Simulation summary

Within SevenNet-0 (machine-learned potential), InGa2AlSb4 (I-42m) is found to have an E_form of -0.14 eV/atom.

Within r2SCAN, Rb2InGaS4 (P2/m) is found to have a calculated density of 4.188 g/cm^3, a mean nearest-neighbour distance of 2.733 Å, an a of 6.608 Å, a b of 3.828 Å, a lattice constant c of 7.892 Å and a lattice angle β of the conventional cell of 106.1 deg.